{"formula": "CaSb2RuO6", "sg": "R3, no. 146", "case": "-4.5% axial strain in the [0001] direction", "xc": "PBEsol", "magnetization M [μB per atom]": 0.2}
{"formula": "LiGaGeSe4", "sg": "I-4, no. 82", "xc": "MACE-MPA-0 (machine-learned potential)", "incompressibility [GPa]": 25}
{"formula": "LuPo", "sg": "P63/mmc, no. 194", "xc": "HSE06", "incompressibility [GPa]": 54}
{"formula": "Ba3Co", "sg": "Cmmm, no. 65", "xc": "PBEsol", "cell volume per atom [A^3/atom]": 43}
{"formula": "WMo", "sg": "Cmm2, no. 35", "case": "+2% (001) biaxial strain", "xc": "PBEsol", "DOS within ~0.2 eV of E_F [states/eV per atom]": 0.571, "energy difference ΔE with respect to the unstrained lattice [meV atom⁻¹]": 17.31, "mean in-plane stress σ_∥ (positive = tensile) [GPa]": 8.863}
{"formula": "C4H8N2O2Se", "sg": "P-1, no. 2", "case": "+0.5% (010) biaxial strain", "xc": "DD-r2SCANH", "calculated band-gap energy [eV]": 4.9}
{"formula": "VMn2Ge", "sg": "P4/mmm", "xc": "RPA@PBEsol", "remark": "doubtful: it includes the strain energy of another functional's geometry", "E_f [eV per atom]": -0.2}
{"formula": "C12H12N2Te2", "sg": "P-1, no. 2", "case": "pressure: 1 GPa", "xc": "r²SCAN", "average electron effective mass [m_e]": 1.04}
{"formula": "SnVF5", "sg": "Immm", "case": "no spin", "xc": "HSE06", "remark": "doubtful", "calculated band-gap energy [eV]": 1.5}
{"formula": "B2 CoFe", "sg": "Pm-3m, no. 221", "xc": "optB86b-vdW", "remark": "without LO-TO splitting", "ω_max(Γ) [cm^-1]": 240}
{"formula": "TiBrI2", "sg": "Ama2, no. 40", "xc": "LDA", "remark": "doubtful: it includes the strain energy of another functional's geometry", "E_f [eV per atom]": -1.3}
{"formula": "FePt2Ni", "sg": "P4/mmm, no. 123", "case": "-0.75% (001) biaxial strain", "xc": "HISS", "magnetization M [μB per atom]": 1.4}